O vacancy with 2 added H atoms near the amorphous Al2O3/amorphous InGaZn4O7 interface, d_int = 1.9 Å (in a-Al2O3, from interface #1)
functional: r2SCAN
remark: one site in one model; a lower structure may be missing; the passivant doesn't stay bonded at the defect; its depth differs with its charge; not checked against measurements
binding energy relative to 2 separated H interstitials 4.5 Å deep in amorphous Al2O3 (positive for binding), with the Fermi level at the a-InGaZn4O7 VBM: -1.52 eV
E_bind (>0 if bound) with respect to 2 separate H_i at 4.5 Å inside a-Al2O3, EF at the a-InGaZn4O7 mid-gap: -1.52 eV
BE (positive if bound) vs. 2 separate interstitial H 4.5 Å into a-Al2O3, EF set at the a-InGaZn4O7 CBM: -1.52 eV